NbRu [Pmmn, No. 59] / HSE / density of electronic states g(E) within roughly 0.4 eV on either side of the Fermi level: 0.937 states/eV per atom
ordered Ta0.5Nb0.5Mo5 [C2/m, No. 12] / rVV10 / density of electronic states g(E) within roughly 0.4 eV on either side of the Fermi level: 0.547 states/eV per atom
CrRu2In [R-3m, No. 166] / PBEsol+SOC (remark: not the ground state) / density of electronic states g(E) within roughly 0.4 eV on either side of the Fermi level: 1.032 states/eV per atom / maximum local spin moment: 1.621 μB / largest single-atom μ_orb (magnitude): 0.012 μB
BaPd4O8 [R-3m, No. 166] / AM05+U (remark: doubtful: a missing or small moment may come from starting with too little spin, or none) / density of electronic states g(E) within roughly 0.4 eV on either side of the Fermi level: 0.836 states/eV per atom
ZnTa3B8 [P6/mmm], on the lattice of MgTa3B8 / HSE / density of electronic states g(E) within roughly 0.4 eV on either side of the Fermi level: 0.196 states/eV per atom
CrMoNi8 [P4/m] / DFT-LDA / density of electronic states g(E) within roughly 0.4 eV on either side of the Fermi level: 1.232 states/eV per atom
ordered Ba0.5Sr0.5O4 [C2, No. 5] / r²SCAN / density of electronic states g(E) within roughly 0.4 eV on either side of the Fermi level: 1.028 states/eV per atom / maximum zone-centre phonon frequency ω_max of the modelled cell: 1233 cm^-1 / enthalpy of mixing ΔH_mix from the C2/c end members BaO4 and SrO4: 11.21 meV per atom
TaCu2 [I4/mmm, No. 139] / r2SCAN+SOC / density of electronic states g(E) within roughly 0.4 eV on either side of the Fermi level: 0.712 states/eV per atom
vanadium phosphide [P-6m2, No. 187] / DFT-LDA (remark: doubtful: the average over energy may be far from the value at the Fermi level itself, and can even change the other way) / density of electronic states g(E) within roughly 0.4 eV on either side of the Fermi level: 0.437 states/eV per atom
ordered Nb0.5Ta0.5Al5 [P312, No. 149] / LDA+SOC / density of electronic states g(E) within roughly 0.4 eV on either side of the Fermi level: 0.549 states/eV per atom
TaWMo2S8 [P3m1, No. 156], +1.5% biaxial strain in (0001), no Poisson relaxation / MVS / density of electronic states g(E) within roughly 0.4 eV on either side of the Fermi level: 0.176 states/eV per atom
dizirconium silicide [I4/mcm, No. 140] / r²SCAN / density of electronic states g(E) within roughly 0.4 eV on either side of the Fermi level: 0.499 states/eV per atom